SnGeO4 in Cmmm, evaluated at temperature T = 600 K by DFT-r2SCAN → lattice thermal conductivity 15 W/(m K), isotopically pure lattice thermal conductivity 15 W/(m K), lattice thermal conductivity in 100 nm grains 10 W/(m K), lattice thermal diffusivity 4.2 mm²/s, isochoric heat capacity 3.53 MJ/(m³ K), heat capacity weighted anharmonic linewidth percent of frequency 2.5